Computed values

rev-vdW-DF2 gives ScCp2Cl adsorbed on Al/Sc-terminated Al3Sc(111) precovered with 10.3 Sc per nm² (2.03 nm² cell) (remark: the program warned about an electronic state; an adsorbed state may be short-lived; it may split as it lands) a shortest bond between an Sc atom of the adsorbate and an Sc atom of the surface of 3.25 Å, a minimum adsorbate–surface C–Sc distance of 2.29 Å, a minimum adsorbate–surface H–Sc distance of 2.05 Å, a minimum adsorbate–surface Cl–Sc distance of 2.65 Å, a length of the longest Sc-C bond within the adsorbed species of 2.54 Å and a maximum C–C bond distance in the adsorbate of 1.53 Å.